DFT results

Crystal	Case	Theory	Remark	Grafting energy per molecule from the vapour onto the ungrafted surface (favourable when negative) [eV]
clean rutile TiO₂(110) slab	ordered monolayer of the carboxylic acid C13H10O2 (R-COOH → RCOO* + H*, R = biphenyl-4-yl, H* on a surface anion), 3.49 molecules per nm², 2 per cell	r2SCAN+rVV10 on rev-vdW-DF2 geometries	not checked against measurements; sensitive to the slab's thickness	-2.35